Simulation summary

H-passivated Ge(100)-2×1 surface made up of H–Ge–Ge–H dimers, band of the antisymmetric C-H stretch of CH3 bonded to N (one mode per cell) at the reacting site after the step Ge-H* + Hf(NEtMe)4 → Ge-NEtMe* + HfH(NEtMe)3, 1.3 nm² cell by rev-vdW-DF2 (remark: the product may have lower forms) -> avg. bond length (stretching bonds) 1.102 angstrom